Calculated properties

With HSE06 hybrid DFT, we obtain for germanium at the aluminum position (GeAl) in aluminium nitride (AlN) (charge 0, spin 1/2, about Cs symmetry, nucleus: Al with 4 N at 1.89 to 1.91 Å, 2.94 Å from the atom with the most spin, mean of 2 alike) (remark: this charge is never the stable one; the isotropic part lacks core polarization) a principal ²⁷Al hyperfine coupling of smallest magnitude of -7.32 MHz, a principal ²⁷Al hyperfine coupling of second-largest magnitude of -11.5 MHz and a principal ²⁷Al hyperfine coupling of largest magnitude of -11.7 MHz. With HSE06 hybrid DFT, we obtain for zirconium at the aluminum position (ZrAl) in alpha-aluminium oxide (charge -1, spin 1, about C3 symmetry, nucleus: Al with 6 O at 1.84 to 1.97 Å, 4.76 Å from the atom with the most spin, mean of 3 alike) (remark: the isotropic part lacks core polarization) a principal ²⁷Al hyperfine coupling of smallest magnitude of 2.50 MHz, a principal ²⁷Al hyperfine coupling of second-largest magnitude of 2.62 MHz and a principal ²⁷Al hyperfine coupling of largest magnitude of 3.32 MHz.